| formula | symmetry | functional | result |
|---|---|---|---|
| KCaMn2O5 | No. 123 | DFT (r2SCAN) | volume per atom 11.8 Å³ per atom |
| K2TiS3 | C2/m | DFT (r2SCAN) | net spin moment 0.00 Bohr magnetons per atom |